Calculated properties

Cu4GeSb3 (space group Pm-3m); r²SCAN (remark: doubtful); D(E) averaged from about 0.2 eV below to about 0.2 eV above EF: 0.440 states/eV per atom
PdTeI2 (space group P21/m); v2-sregTM (remark: doubtful: this method may have relaxed the cell to another structure than the given one); D(E) averaged from about 0.2 eV below to about 0.2 eV above EF: 0.082 states/eV per atom
CaMg6Lu (space group P-6m2); GGA-PBEsol; D(E) averaged from about 0.2 eV below to about 0.2 eV above EF: 0.766 states/eV per atom; Voigt–Reuss–Hill shear modulus: 15.72 GPa; modulus of elasticity (Hill average): 41.26 GPa; single-crystal elastic constant C11: 54.98 GPa; single-crystal elastic constant C12: 38.50 GPa; single-crystal elastic constant C13: 15.54 GPa
scandium diboride (space group Cmcm); SCAN+rVV10; D(E) averaged from about 0.2 eV below to about 0.2 eV above EF: 0.460 states/eV per atom
Rh2AuGe (space group Fm-3m), with the lattice vectors of Rh2CuGe; GGA-PBEsol; D(E) averaged from about 0.2 eV below to about 0.2 eV above EF: 0.506 states/eV per atom; average vF: 4.195 10⁵ m/s; Voigt–Reuss–Hill shear modulus: 36.10 GPa; modulus of elasticity (Hill average): 105.1 GPa; single-crystal elastic constant C11: 440.6 GPa; single-crystal elastic constant C12: 371.4 GPa
Pd6Ag2B (space group Fm-3m); HSEsol; D(E) averaged from about 0.2 eV below to about 0.2 eV above EF: 0.246 states/eV per atom
Fr2PdF5 (space group P4/mmm), +1% biaxial strain in the (001) plane, other dimensions held; GGA-PBEsol; D(E) averaged from about 0.2 eV below to about 0.2 eV above EF: 0.070 states/eV per atom; strain energy Es: -0.013 meV per atom; mean biaxial stress (tension positive): 0.408 GPa
AgInSn (space group C2/m), +1% uniaxial strain along [001]; r²SCAN; D(E) averaged from about 0.2 eV below to about 0.2 eV above EF: 0.437 states/eV per atom